{"formula": "aluminum monoselenide", "sg": "P6₃/mmc", "xc": "HSE06+D3", "theoretical least direct gap [eV]": 3.05, "density [g/cm³]": 3.69, "energy above competing phases [meV/atom]": 40}
{"formula": "anatase-type ZrO2", "sg": "I41/amd", "case": "(102) surface", "experiment": "ZrO2 (monoclinic, P21/c): mean surface energy 3.4 J/m² (surface enthalpy, anhydrous surface, averaged over facets, calorimetry on nanoparticles)", "xc": "r2SCAN meta-GGA", "surface energy [J/m²]": 1.22}
{"formula": "CsAgO (110) surface", "sg": "I4/mmm", "xc": "r2SCAN meta-GGA", "ionization potential [eV]": 3.01}
{"formula": "Nb12RhSn3", "sg": "Pmmm", "xc": "r2SCAN meta-GGA", "net moment [μB per atom]": 0.00}
{"formula": "Y₂RuGa₄Ge₂", "sg": "I4/mmm", "xc": "r2SCAN meta-GGA", "plasma energy in r2SCAN [eV]": 3.78, "resistivity at 300 K of a square wire 8 nm wide in r2SCAN [μΩ cm]": 55.9, "phonon-limited resistivity at 77 K by Ziman's formula in r2SCAN [μΩ cm]": 7.57, "Drude lifetime of the electrons at 300 K in r2SCAN [fs]": 7.7, "rise of the phonon-limited resistivity with temperature at 300 K [% per K]": 0.356, "ratio of the highest to the lowest resistivity by direction in r2SCAN": 1.67}
{"formula": "CdBeSe₂", "sg": "I4̄2d", "xc": "r²SCAN+rVV10", "shear modulus [GPa]": 29, "Young's modulus [GPa]": 77}
{"formula": "CuMnVO₄", "sg": "Cmcm", "xc": "HSE06 hybrid DFT", "theoretical least direct gap [eV]": 2.80, "density [g/cm³]": 4.74, "energy above competing phases [meV/atom]": 27}
{"formula": "InAlS₃", "sg": "P6₁", "xc": "HSE06 with spin-orbit coupling where it matters, at 300 K", "density-of-states mass of the holes in HSE06 [mₑ]": 7.04}
{"formula": "Mn6Fe7", "sg": "I4/mmm", "xc": "r2SCAN meta-GGA", "energy of formation [eV per atom]": 0.03}
{"formula": "Y4CN", "sg": "C2/m", "case": "spin-orbit: if heavy", "xc": "phonons alone in r²SCAN, at 300 K", "phonon-limited resistivity at 300 K [μΩ cm]": 42.44, "mean free path of electrons at 300 K in r2SCAN, with any correction for spin-orbit coupling [nm]": 5.7}
{"formula": "ZnMn2O4", "sg": "I41/amd", "xc": "r2SCAN meta-GGA", "net moment [μB per atom]": 0.00}
{"formula": "Cd₂ZnS₃", "sg": "Cmc2₁", "xc": "HSE06 hybrid DFT", "theoretical least direct gap [eV]": 2.54, "theoretical band gap with spin-orbit coupling [eV]": 2.52}